{"formula": "C12H8F2N2", "sg": "P21/c", "xc": "r2SCAN+rVV10", "modulus of rigidity (G) [GPa]": 4.9, "Young's modulus (Y) [GPa]": 13.0, "Poisson's ratio": 0.34, "ρ_calc [g/cm3]": 1.58, "inverse volume compressibility [GPa]": 12.6, "universal anisotropy": 5.9}
{"formula": "tetragonal Ca4Bi2Sb", "sg": "I-42d", "xc": "r2SCAN+rVV10", "modulus of rigidity (G) [GPa]": 19.3, "Young's modulus (Y) [GPa]": 50.0, "Poisson's ratio": 0.29, "ρ_calc [g/cm3]": 5.36, "inverse volume compressibility [GPa]": 40.4, "universal anisotropy": 0.50}
{"formula": "monoclinic BaSb2B4O12", "sg": "C2/c", "xc": "r2SCAN", "modulus of rigidity (G) [GPa]": 48.7, "Young's modulus (Y) [GPa]": 123, "Poisson's ratio": 0.26, "ρ_calc [g/cm3]": 4.56, "inverse volume compressibility [GPa]": 79.3, "universal anisotropy": 2.2}
{"formula": "rhombohedral K3Cr(OH)6", "sg": "R-3c", "xc": "r2SCAN+U", "modulus of rigidity (G) [GPa]": 16.2, "Young's modulus (Y) [GPa]": 41.6, "Poisson's ratio": 0.28, "ρ_calc [g/cm3]": 2.49, "inverse volume compressibility [GPa]": 31.6, "universal anisotropy": 0.36}